Simulation summary

We ran PET-OMAD-S (machine-learned potential) on Cd2BeSSe2 (space group No. 44) and found that its lowest optical phonon at the zone centre (negative if imaginary) is 38.63 cm⁻¹.

We ran r2SCAN+rVV10 on Sb4SeS2 (space group No. 166) and found that its volume is 27.1 Å³ per atom.